First-principles data

gaseous [AlF3]2 (name: aluminium trifluoride dimer) was studied in binary-encounter-Bethe (BEB) theory on G0W0 levels//ωB97X-D3(BJ) (remark: not checked against measurements), where its ionization rate constant K$_{iz}$ for Maxwellian electrons at T$_e$ = 2 eV equals 1.7e-17 m³/s, its ionization rate constant K$_{iz}$ for Maxwellian electrons at T$_e$ = 3 eV equals 3.5e-16 m³/s, its ionization rate constant K$_{iz}$ for Maxwellian electrons at T$_e$ = 5 eV equals 4.6e-15 m³/s and its ionization rate constant K$_{iz}$ for Maxwellian electrons at T$_e$ = 10 eV equals 4.1e-14 m³/s. Within binary-encounter-Bethe (BEB) theory on G0W0 levels//ωB97X-D3(BJ), gaseous CrCl3 (name: chromium trichloride) (remark: not checked against measurements) is found to have an ionization rate constant K$_{iz}$ for Maxwellian electrons at T$_e$ = 2 eV of 2.1e-16 m³/s, an ionization rate constant K$_{iz}$ for Maxwellian electrons at T$_e$ = 3 eV of 2.2e-15 m³/s, an ionization rate constant K$_{iz}$ for Maxwellian electrons at T$_e$ = 5 eV of 1.6e-14 m³/s and an ionization rate constant K$_{iz}$ for Maxwellian electrons at T$_e$ = 10 eV of 9e-14 m³/s. gaseous SeEtCl (name: chloro(ethyl)selenium) was studied in binary-encounter-Bethe (BEB) theory on G0W0 levels//ωB97X-D3(BJ) (remark: not checked against measurements), where its ionization rate constant K$_{iz}$ for Maxwellian electrons at T$_e$ = 2 eV equals 5e-16 m³/s, its ionization rate constant K$_{iz}$ for Maxwellian electrons at T$_e$ = 3 eV equals 3.6e-15 m³/s, its ionization rate constant K$_{iz}$ for Maxwellian electrons at T$_e$ = 5 eV equals 2.2e-14 m³/s and its ionization rate constant K$_{iz}$ for Maxwellian electrons at T$_e$ = 10 eV equals 1.1e-13 m³/s. Within binary-encounter-Bethe (BEB) theory on G0W0 levels//ωB97X-D3(BJ), gaseous SiCl2(NMe2) (name: dichloro(dimethylamido)silicon) (remark: not checked against measurements) is found to have an ionization rate constant K$_{iz}$ for Maxwellian electrons at T$_e$ = 2 eV of 5.3e-16 m³/s, an ionization rate constant K$_{iz}$ for Maxwellian electrons at T$_e$ = 3 eV of 4e-15 m³/s, an ionization rate constant K$_{iz}$ for Maxwellian electrons at T$_e$ = 5 eV of 2.5e-14 m³/s and an ionization rate constant K$_{iz}$ for Maxwellian electrons at T$_e$ = 10 eV of 1.3e-13 m³/s. Within binary-encounter-Bethe (BEB) theory on Hartree-Fock orbitals with an ωB97M-V threshold, gaseous VI2 (name: vanadium diiodide) (remark: not checked against measurements; its ionization threshold is unsure) is found to have an ionization rate constant K$_{iz}$ for Maxwellian electrons at T$_e$ = 2 eV of 7.6e-16 m³/s, an ionization rate constant K$_{iz}$ for Maxwellian electrons at T$_e$ = 3 eV of 5.5e-15 m³/s, an ionization rate constant K$_{iz}$ for Maxwellian electrons at T$_e$ = 5 eV of 3e-14 m³/s and an ionization rate constant K$_{iz}$ for Maxwellian electrons at T$_e$ = 10 eV of 1.3e-13 m³/s. gaseous Ru(CO)2(PH3) (name: dicarbonyl(phosphine)ruthenium) was studied in binary-encounter-Bethe (BEB) theory on G0W0 levels//ωB97X-D3(BJ) (remark: not checked against measurements), where its ionization rate constant K$_{iz}$ for Maxwellian electrons at T$_e$ = 2 eV equals 1.6e-15 m³/s, its ionization rate constant K$_{iz}$ for Maxwellian electrons at T$_e$ = 3 eV equals 7.9e-15 m³/s, its ionization rate constant K$_{iz}$ for Maxwellian electrons at T$_e$ = 5 eV equals 3.6e-14 m³/s and its ionization rate constant K$_{iz}$ for Maxwellian electrons at T$_e$ = 10 eV equals 1.5e-13 m³/s. Within binary-encounter-Bethe (BEB) theory on G0W0 levels//ωB97X-D3(BJ), gaseous SnH2(NHMe2) (name: (dimethylamine)dihydridotin) (remark: not checked against measurements) is found to have an ionization rate constant K$_{iz}$ for Maxwellian electrons at T$_e$ = 2 eV of 1.3e-15 m³/s, an ionization rate constant K$_{iz}$ for Maxwellian electrons at T$_e$ = 3 eV of 6.8e-15 m³/s, an ionization rate constant K$_{iz}$ for Maxwellian electrons at T$_e$ = 5 eV of 3.2e-14 m³/s and an ionization rate constant K$_{iz}$ for Maxwellian electrons at T$_e$ = 10 eV of 1.3e-13 m³/s. Within binary-encounter-Bethe (BEB) theory on Hartree-Fock orbitals with an ωB97M-V threshold, gaseous V(NCO)4 (name: tetrakis(isocyanato)vanadium) (remark: not checked against measurements; its ionization threshold is unsure) is found to have an ionization rate constant K$_{iz}$ for Maxwellian electrons at T$_e$ = 2 eV of 1.6e-16 m³/s, an ionization rate constant K$_{iz}$ for Maxwellian electrons at T$_e$ = 3 eV of 1.6e-15 m³/s, an ionization rate constant K$_{iz}$ for Maxwellian electrons at T$_e$ = 5 eV of 1.3e-14 m³/s and an ionization rate constant K$_{iz}$ for Maxwellian electrons at T$_e$ = 10 eV of 8.9e-14 m³/s.